Crystal, Space group, Theory, Remark, Energy of mixing from Cs2ThBr5I and Cs2ThCl5I in the I4mm structure [meV/atom]
Cs2ThBr2Cl3I, "Fmm2, no. 42", r²SCAN, doubtful: the cell and its end members may not have kept one structure, 1.205
Cs2ThBrCl4I, "I4mm, no. 107", optB88-vdW, doubtful: it includes the strain energy of another functional's geometry, -1.728